Computed values

## Cr4N (space group Fdd2), (010) surface, 9.2 Å film
MACE-MPA-0 (machine-learned potential) results
surface energy: 2.74 J m⁻²

## FeNi5 (space group P4/mmm), (110) surface, 5.2 Å film
EAM (force field) results
surface energy: 1.81 J m⁻²

## (11-20)-oriented KIrSe2 surface (space group No. 166), 7.7 Å thick film
HSE06 results
remark: doubtful: it includes the strain energy of another functional's geometry
surface energy: 0.78 J m⁻²

## MgCN2 (space group R-3m), (10-10) surface, 4.7 Å film
r2SCAN+rVV10 results
surface energy: 1.73 J m⁻²

## (11-20)-oriented Sr2AsI surface (space group No. 166), 9.1 Å thick film
GGA-PBEsol results
surface energy: 0.65 J m⁻²

## (10-11)-oriented Cr2Mn surface (space group No. 164), 9.9 Å thick film
r2SCAN+rVV10 results
surface energy: 4.08 J m⁻²

## (110)-oriented Hf2TaNi surface (space group No. 123), 13.2 Å thick film
rev-vdW-DF2 results
remark: doubtful: it includes the strain energy of another functional's geometry
surface energy: 2.10 J m⁻²

## (110)-oriented Ti2MoAl surface (space group No. 123), 13.7 Å thick film
MACE-MPA-0 (machine-learned potential) results
surface energy: 2.00 J m⁻²

## (100)-oriented SrRu2GeAs surface (space group No. 107), 8.5 Å thick film
r²SCAN results
surface energy: 1.61 J m⁻²

## WRu2Zn (space group P4/mmm), (110) surface, 8.6 Å film
MACE-MPA-0 (machine-learned potential) results
surface energy: 2.23 J m⁻²

## SrRh2As2 (space group I4/mmm), (101) surface, 7.6 Å film
r2SCAN+SOC results
remark: doubtful: it includes the strain energy of another functional's geometry
surface energy: 0.83 J m⁻²

## VRh (space group P4/mmm), (101) surface, 4.3 Å film
HSE06 results
remark: doubtful: it includes the strain energy of another functional's geometry
surface energy: 2.44 J m⁻²

## BaSr4Ca (space group P4/mmm), (110) surface, 10.0 Å film
PET-MAD-S 1.6 (machine-learned potential) results
remark: doubtful: the cells may differ in a second way, such as a distortion that only some of them made, so their differences needn't come from the stated change
surface energy: 0.39 J m⁻²

## (110)-oriented chalcopyrite silver indium diselenide surface, 4.3 Å thick film
r²SCAN results
surface energy: 0.31 J m⁻²

## (100)-oriented LaPdAuSn2 surface (space group No. 129), 4.6 Å thick film
HSE06 results
remark: doubtful: it includes the strain energy of another functional's geometry
surface energy: 0.94 J m⁻²

## (0001)-oriented Ti3AsSe3 surface (space group No. 176), 8.8 Å thick film
TM results
remark: doubtful: it includes the strain energy of another functional's geometry
surface energy: 1.12 J m⁻²

## (100)-oriented Hf5NbIn2 surface (space group No. 139), 4.3 Å thick film
HSE06 results
remark: doubtful: it includes the strain energy of another functional's geometry
surface energy: 1.63 J m⁻²

## (010)-oriented Fe2Co2Al7 surface (space group No. 12), 11.1 Å thick film
PET-OMat-S (machine-learned potential) results
surface energy: 1.96 J m⁻²

## (11-20)-oriented PbSnSe2 surface (space group No. 166), 8.5 Å thick film
GGA-PBEsol results
surface energy: 0.33 J m⁻²

## (110)-oriented FeCoNi surface (space group No. 123), 6.9 Å thick film
GGA-PBEsol results
surface energy: 2.74 J m⁻²

## Au8Ag3In2 (space group Cmmm), (110) surface, 14.0 Å film
AM05 results
remark: doubtful: it includes the strain energy of another functional's geometry
surface energy: 0.99 J m⁻²

## (110)-oriented Si4C surface (space group No. 141), 9.9 Å thick film
r2SCAN+D3(BJ)-ATM results
surface energy: 1.41 J m⁻²

## ScZr2Au6 (space group C2/m), (010) surface, 15.3 Å film
GGA-PBEsol results
surface energy: 1.11 J m⁻²

## (001)-oriented BaSnS3 surface (space group No. 62), 7.3 Å thick film
GGA-PBEsol results
surface energy: 0.60 J m⁻²

## (100)-oriented LaCo2P2 surface (space group No. 129), 4.0 Å thick film
SOGGA results
remark: doubtful: it includes the strain energy of another functional's geometry
surface energy: 1.56 J m⁻²

## (11-20)-oriented Sc2In2S surface (space group No. 166), 8.7 Å thick film
GGA-PBEsol results
surface energy: 0.98 J m⁻²

## (001)-oriented lanthanum cobalt oxide surface (space group No. 62), 8.1 Å thick film
GGA-PBEsol results
remark: doubtful
surface energy: 1.21 J m⁻²

## (100)-oriented LaTeSe2O surface (space group No. 129), 4.1 Å thick film
GGA-PBEsol results
surface energy: 0.54 J m⁻²

## Zr2ZnAl (space group Amm2), (010) surface, 6.7 Å film
BEEF-vdW results
remark: doubtful: it includes the strain energy of another functional's geometry
surface energy: 1.74 J m⁻²

## (110)-oriented V8Ru surface (space group No. 139), 12.6 Å thick film
GGA-PBEsol results
surface energy: 3.00 J m⁻²

## (110)-oriented BaGeP2 surface (space group No. 122), 10.2 Å thick film
r²SCAN results
surface energy: 0.49 J m⁻²

## (11-20)-oriented ordered K1.5Na1.5Bi surface (space group No. 156), 14.1 Å thick film
GGA-PBEsol results
surface energy: 0.30 J m⁻²